Computed values

compound	symmetry	case	functional	remark	result
tantalum trialuminide	I4/mmm	Al3Ti-type structure	r2SCAN + defect scattering theory	not checked against measurements; only the initial slope, as a whole at.% may add far less; may not be converged with the cell's size; spin-orbit coupling would change it	dilute-limit defect resistivity per at.% of excess Ta, compensated by Ta antisites on the Al 2b sublattice 80.4 uOhm cm
tantalum disilicide	P6222	-	PBEsol + defect scattering theory	not checked against measurements; this defect holds the excess only below a site fraction of about 5e-12 at 400 °C	dilute-limit residual resistivity increase per at.% of excess Ta, off-stoichiometry accommodated by vacancies on the Si sublattice 134 uOhm cm